{"formula": "reaction MoOCl4* + SiH3* → MoOCl3* + SiH3Cl* on Si-terminated hexagonal MoSi2(10-11)", "xc": "r²SCAN+rVV10//rev-vdW-DF2", "remark": "the same calculation in rev-vdW-DF2 missed its lab check; close to its periodic image, so may depend on the cell's size; only an estimate, as no saddle converged; further bonds break past the saddle", "activation barrier from the separately adsorbed reactants [eV]": 1.94}
{"formula": "reaction TiCpCl2* + AlH(CH3)2Cl* → Ti(CH3)CpCl2* + AlH(CH3)Cl* on Al-terminated γ-TiAl(110)", "xc": "optB88-vdW//rev-vdW-DF2", "remark": "the same calculation in rev-vdW-DF2 missed its lab check; a bond is so stretched that an adsorbate may be little more than its pieces; the barrier may be far too high, as the path may not begin at the reactant's lowest pose; only an estimate, as no saddle converged; further bonds break past the saddle", "activation barrier from the separately adsorbed reactants [eV]": 1.25}
{"formula": "reaction of adsorbed NH with adsorbed O to give adsorbed OH and adsorbed N on the Si-terminated (10-12) surface of TaSi2", "xc": "r²SCAN+rVV10//rev-vdW-DF2", "remark": "the same calculation in rev-vdW-DF2 missed its lab check; the surface itself rearranges", "activation barrier from the separately adsorbed reactants [eV]": 1.25}
{"formula": "acac* + N2H4* → Hacac* + NH2NH* on Ir(211)", "case": "Hacac: acetylacetone (enol), acac: acetylacetonate", "xc": "optB88-vdW//rev-vdW-DF2", "remark": "the same calculation in rev-vdW-DF2 missed its lab check", "activation barrier from the separately adsorbed reactants [eV]": 0.98}